Calculated properties

r2SCAN+rVV10 run on nonpolar orthorhombic Pbcn polymorph of HfO2 at an Ce cation fraction of 6.25%, epitaxially strained to the (111) plane of the polar phase at +2% biaxial strain, in its own lowest-energy orientation, single Hf30Ce2O64 SQS finished: CN_eff(Ce) = 6.1, average first-shell bond length of Ce = 2.256 Å, CN_eff(Hf) = 5.9, average first-shell bond length of Hf = 2.093 Å, CN_eff(O) = 2.9, average first-shell bond length of O = 2.100 Å
r2SCAN+rVV10 run on ZrO2:Ce (6.25 cat%) in the monoclinic P21/c phase, epitaxially strained to the (001) plane of the polar phase at -3% biaxial strain, in its own lowest-energy orientation, single Zr30Ce2O64 SQS (remark: the monoclinic phase is strongly distorted) finished: CN_eff(Ce) = 6.5, average first-shell bond length of Ce = 2.231 Å, CN_eff(Zr) = 6.5, average first-shell bond length of Zr = 2.117 Å, CN_eff(O) = 3.3, average first-shell bond length of O = 2.125 Å